DFT results

crystal & symmetry & system & theory & remark & substitution energy [eV] \\
\hline
LiOH & P4/nmm & Mg substituting for Li, 1 in 16 & r²SCAN+rVV10 & doubtful: it includes the strain energy of another functional's geometry & 1.50 \\
ordered Sn0.5Ge0.5N & Ima2, #46 & indium incorporated on the tin sublattice (InSn), substituted fraction x = 1/8 & r²SCAN & - & 0.40 \\
potassium niobium oxide K3NbO8 & I-42m, #121 & nitrogen incorporated on the oxygen sublattice (NO) (3-fold site), substituted fraction x = 1/16 & optB86b-vdW & doubtful: it includes the strain energy of another functional's geometry & 2.77 \\
strontium hafnium tin oxide Sr2HfSnO6 & I4/m, #87 & lead incorporated on the tin sublattice (PbSn), substituted fraction x = 1/4 & r²SCAN & doubtful: it includes the strain energy of another functional's geometry & 3.16 \\
platinum palladium silicide PtPdSi2 & Pmn2_1, #31 & zinc incorporated on the silicon sublattice (ZnSi) (site 1 of 2), substituted fraction x = 1/16 & optB88-vdW & doubtful: it includes the strain energy of another functional's geometry & -0.62 \\
Ge5Si & Cm & Sb substituting for Ge (next to 2 Ge and 2 Si), under +1% of biaxial strain in the (001) plane, 1 in 25 & GGA-PBE & doubtful: it includes the strain energy of another functional's geometry & 0.90 \\
2H-lead iodide & P-3m1, #164 & bismuth incorporated on the lead sublattice (BiPb), (0001)-oriented, in-plane biaxial strain of -0.75%, 1 of 9 sites doped & MACE-MPA-0+D3(BJ) (machine-learned potential) & - & 0.86 \\
titanium platinum silicide Ti3PtSi4 & Pm, #6 & zirconium incorporated on the titanium sublattice (ZrTi) (site 3 of 3), substituted fraction x = 1/12 & LDA & doubtful: it includes the strain energy of another functional's geometry & -0.03 \\
ordered Mg0.75Zn0.25O & Pm-3m, #221 & copper incorporated on the magnesium sublattice (CuMg), substituted fraction x = 1/12 & GGA-PBEsol & - & 5.11 \\
BeTeO4 & I-4, #82 & indium incorporated on the beryllium sublattice (InBe), substituted fraction x = 1/5 & r²SCAN & - & 3.67 \\
FeSi-type ruthenium monosilicide & P2_13, #198 & gallium incorporated on the silicon sublattice (GaSi), substituted fraction x = 1/16 & r²SCAN & - & 0.69 \\
NbHf2S2Te4 & P3m1, #156 & selenium incorporated on the sulfur sublattice (SeS) (next to 3 Hf), substituted fraction x = 1/8 & LDA & doubtful: it includes the strain energy of another functional's geometry & 0.67 \\
ordered AlSe0.25S0.75 & P3m1, #156 & chlorine incorporated on the selenium sublattice (ClSe), substituted fraction x = 1/4 & SevenNet-0 (machine-learned potential) & doubtful: it includes the strain energy of another functional's geometry & -0.76 \\
nickel oxide (NiO) & R-3m, #166 & iron incorporated on the nickel sublattice (FeNi), substituted fraction x = 1/14 & GGA-PBEsol & doubtful & -0.29 \\
ordered Ge0.8Si0.2 & R-3m, #166 & aluminum incorporated on the silicon sublattice (AlSi), substituted fraction x = 1/14 & r²SCAN+rVV10 & doubtful: it includes the strain energy of another functional's geometry & 0.11 \\
In2AlAsSb2 & P3m1, #156 & lead incorporated on the indium sublattice (PbIn) (next to 1 As and 3 Sb), +2% biaxial strain in the (0001) plane (indexed on the ordered cell), 1 in 8 & LDA & doubtful: it includes the strain energy of another functional's geometry & 0.88 \\